a shorted capacitor of polar (Pca21) Hf0.5Zr0.5O2 (001) between Ni(111) electrodes, 8 cation planes thick, ordered alloy, fcc Ni strained to fit the film, abrupt single-domain model, polarization counted from cubic fluorite by LDA on r2SCAN+rVV10 geometries (remark: not checked against measurements) -> through-thickness electric field in the film (positive along P, negative against it) 3.8 MV/cm
amorphous oxide with a metal composition of In:Ga:Zn = 2:1:2, O atom (bonded to 2 In and 2 Zn; 3.14 Å from the defect) at interstitial H (charge -1; as H on metal; nearest metals Zn at 1.7 Å, Zn at 1.7 Å, In at 3.2 Å, In at 3.2 Å and Zn at 3.5 Å) by HSE06 on r2SCAN geometries (remark: such values missed their lab check; a learned potential made the glass; usually not the lowest form at this charge) -> nuclear quadrupole coupling constant C_Q of ¹⁷O 1.65 MHz
Si2H6 on the Si0.5Ge0.5(100) surface bearing OH on Si and H on Ge of every dimer in the alternate-side configuration, coverage 0.82 per nm², reacted: split into SiH3 (on Si) and SiOH4 (with OH from the surface, unbound), 1 Si-Si bond opened by ωB97M-V//r2SCAN+rVV10 (remark: not checked against measurements; one random arrangement of the alloy; other products may be lower) -> reactive adsorption energy relative to the gas-phase molecule (negative = exothermic) -0.86 eV
near-interface V_Si at SiO2/relaxed Si0.75Ge0.25(001), z = 7.9 Å into Si0.75Ge0.25, with z = 0 at interface 1, site surrounded by 1 Ge and 3 Si nearest neighbours by HSE (remark: one site in one model) -> net spin polarization N↑ − N↓ in charge state 0 0.00 μB, smallest Si-Ge spacing across the vacancy for defect charge 0 2.84 angstrom
amorphous oxide with a metal composition of In:Ga:Zn = 1:3:2, O atom (bonded to 1 In and 2 Ga; 3.79 Å from the defect) at an O vacancy (charge +2; the missing O was bonded to 2 Ga and 1 Zn; nearest metals Ga at 1.9 Å, Zn at 2.6 Å, Ga at 2.6 Å, Ga at 3.3 Å and Zn at 3.4 Å) by r²SCAN (remark: not checked against measurements; a learned potential made the glass; without the cell's charged background, about 0.2 eV higher per unit of positive charge; with the core hole its sign may differ) -> initial-state O 1s binding energy relative to the average for oxygen in the defect-free film 0.10 eV, initial-state ΔBE(O 1s) vs. the same atom without the defect 0.13 eV
monoclinic HfO2 (space group P21/c), Ba on Hf's site next to interstitial Li, charge 0, spin 1/2, about C1 symmetry, nucleus: Hf with 7 O at 1.96 to 2.30 Å, 2.3 Å from the atom with the most spin by HSE (remark: this charge is never the stable one; the isotropic part lacks core polarization) -> Hf-177 isotropic HFCC -16.7 MHz, ¹⁷⁷Hf dipolar HFC A_dip (A∥ = A_iso + 2A_dip) -0.68 MHz
zinc-blende gallium monoarsenide (space group F-43m), point defect Pd_Ga, charge -1, spin 1, about C3v symmetry, nucleus: Ga with 4 As at 2.41 to 2.47 Å, 3.95 Å from the atom with the most spin, mean of 3 alike by r2SCAN on HSE06 geometries (remark: the ground state is unsure; sensitive to the k-mesh; the isotropic part lacks core polarization; in a test radical the isotropic part was over 25% off the all-electron value) -> ⁶⁹Ga isotropic hyperfine coupling 30.3 MHz, axial hyperfine coupling constant b of ⁶⁹Ga (with A∥ = a + 2b) 2.21 MHz
acac-covered Pt(111), 1.29 nm² cell, acac: acetylacetonate by optB88-vdW//rev-vdW-DF2 (remark: not checked against measurements; at best metastable in rev-vdW-DF2; a forced packing, past saturation) -> average formation energy ΔE_form per adsorbed species at 7.0 adsorbates/nm², with gaseous CH4, H2O and H2 as references 5.97 eV